Calculated properties

Nb10GaGe in C2/m was studied in r²SCAN+SOC, where its electronic DOS in a window of about ±0.4 eV centered on the Fermi energy equals 0.825 states/eV per atom.

ordered Sn₀.₂₅Ge₀.₇₅Pb₂ in P3m1 was studied in HISS+SOC, where its electronic DOS in a window of about ±0.4 eV centered on the Fermi energy equals 0.144 states/eV per atom.

PdInSn in F-43m was studied in PBEsol, where its electronic DOS in a window of about ±0.4 eV centered on the Fermi energy equals 0.362 states/eV per atom.

NiPt₂Fe in Cmmm was studied in rev-vdW-DF2, where its electronic DOS in a window of about ±0.4 eV centered on the Fermi energy equals 1.022 states/eV per atom, its degree of spin polarisation around EF equals -51.53 % and its largest single-site spin moment (m_max) equals 3.108 μ_B.